With r2SCAN meta-GGA, we obtain for the (100) surface of Tb4FeGa12 (Im-3m) (ending in Tb4Ga2 over Ga and, on the other side, ending in Ga over FeGa8) a mean surface excess energy per unit area of 1.33 J/m² and an average tensile surface stress (τ11 + τ22)/2 of 1.0 N/m.
Calculations on LuIr3B2 (0001) (P6/mmm) (outermost layer LuB2, subsurface 3 Ir and, on the other side, outermost layer 3 Ir, subsurface LuB2) with r2SCAN meta-GGA yield a mean surface excess energy per unit area of 2.42 J/m² and an average tensile surface stress (τ11 + τ22)/2 of 2.9 N/m.